DFT results

| Crystal | Space group | System | Theory | Ionization energy [eV] |
|---|---|---|---|---|
| CsSnSe3(100) slab | P-1, triclinic | 11.8 Å film | HSE06 | 5.71 |
| Mg3HfTi2N6 | C2/m | (010) surface, 4.6 Å film | PBEsol | 4.12 |